the gas-phase dissociative electron attachment e⁻ + Te(OH)(OMe) → Te(OH)⁻ + OCH3 by B2GP-PLYP-D3(BJ)//ωB97X-D3(BJ) (remark: not checked against measurements) -> thermodynamic threshold energy at 0 K 0.62 eV
the gas-phase dissociative electron attachment e⁻ + CCl2 → CCl⁻ + Cl by PBE0-D3(BJ)//ωB97X-D3(BJ) (remark: not checked against measurements) -> thermodynamic threshold energy at 0 K 2.08 eV
the gas-phase ion-pair formation e⁻ + TiF4(NCMe) → TiF3(NCMe)⁺ + F⁻ + e⁻, NCMe: acetonitrile by r²SCAN-D4//ωB97X-D3(BJ) (remark: not checked against measurements) -> thermodynamic threshold energy at 0 K 8.92 eV
dissociation of an isolated CH2FCHF2 molecule into CHF2CHF and H⁻ upon capture of a free electron, parent molecule: 1,1,2-trifluoroethane by CCSD(T)//ωB97X-D3(BJ) (remark: not checked against measurements) -> thermodynamic threshold energy at 0 K 3.59 eV